| crystal | symmetry | system | expt. | method | remark | static dielectric constant κ |
|---|---|---|---|---|---|---|
| tetragonal Al2SSi | I-42d | - | - | DFT-PBEsol | - | 13.4 |
| K6B2AsP3 | P1 | - | - | DFT-PBEsol | - | 9.6 |
| tetragonal CuGeInS4 | I-4 | +3% biaxial strain parallel to (100) | - | DFT-r2SCAN | - | 9.7 |
| FrK2F3 | P-3m1 | - | - | SG4 | - | 8.6 |
| monoclinic CdMg2Se3 | Cc | - | - | DFT-PBEsol | - | 8.2 |
| Ag4Zn2Si2Se3S5 | P1 | +1.5% uniaxial strain along [100] | - | DFT-r2SCAN | - | 9.1 |
| orthorhombic BaO2 | Immm | - | BaO2 (C11, I4/mmm): static permittivity = 10.7 (at 2 MHz) | DFT (LDA) | - | 11.7 |
| orthorhombic AlInSe2SrTe2 | Pnc2 | - | - | DFT-PBEsol | doubtful | 12.4 |
| tetragonal LiNaO4S | I-4 | - | - | DFT-r2SCAN | - | 4.4 |
| tetragonal AuKSe2 | P4/mbm | -2% biaxial strain parallel to (100) | - | DFT-PBEsol | doubtful | 10.9 |
| monoclinic ordered Hf0.5Zr0.5O2 | Pc | - | Hf0.5Zr0.5O2 (alloy, Pca21): static permittivity = 33.66 (at 100 kHz, 12 nm ALD ferroelectric film between TiN electrodes, annealed at 500 °C, from butterfly-shaped voltage sweep, capacitance-voltage) | DFT-r2SCAN | - | 18.8 |
| orthorhombic Ga2O3 | Pnma | - | Ga2O3 (C2/m): static permittivity = 10.2 (approximate value) | DFT-PBEsol | doubtful: the cells may differ in a second way, such as a distortion that only some of them made, so their differences needn't come from the stated change | 8.6 |
| BaSr2CaTe4 | P2/m | +1% biaxial strain in the (100) plane, other dimensions held | - | DFT-PBEsol | - | 13.4 |
| orthorhombic CdMgTe3Zn | Imm2 | - | - | DFT-PBEsol | doubtful | 10.3 |
| Ba2CN2BrI | Cm | - | - | DFT-PBEsol | - | 9.5 |
| Ga2AlAs2P | Cm | - | - | DFT-PBEsol | doubtful | 13.0 |